Computed values

Ti$_6$CoRu$_7$Al$_2$ (C2) / PBEsol / formation energy: -0.75 eV/atom
VMnAl$_2$ (F-43m) / SevenNet-0 (machine-learned potential) / formation energy: -0.24 eV/atom
HfZn$_2$Ga$_2$ (Cmcm) / PET-OMat-S (machine-learned potential) / formation energy: -0.27 eV/atom
ScGeSe (P4/nmm) / LDA / formation energy: -1.17 eV/atom
Ta$_2$Se$_5$ (Pmmn) / LDA (remark: doubtful: it includes the strain energy of another functional's geometry) / formation energy: -0.30 eV/atom
AuBS2 (P21) / WC (remark: doubtful: it includes the strain energy of another functional's geometry) / formation energy: -0.15 eV/atom
Cu3VSe3S (R3m) / AM05 / formation energy: -0.50 eV/atom
ScIn$_3$GaN$_5$ (Imm2) / r2SCAN / formation energy: -0.51 eV/atom
HfCoSi (P4/nmm) / r2SCAN / formation energy: -0.78 eV/atom
NiCo$_2$Si$_2$ (Pmma) / mBEEF (remark: doubtful: it includes the strain energy of another functional's geometry) / formation energy: -0.40 eV/atom
SrRu$_2$O$_6$ (P-31m) / AM05 (remark: doubtful: it includes the strain energy of another functional's geometry) / formation energy: -1.44 eV/atom
Na3Ca2BiO6 (Fddd) / OFR2 (remark: doubtful: it includes the strain energy of another functional's geometry) / formation energy: -2.00 eV/atom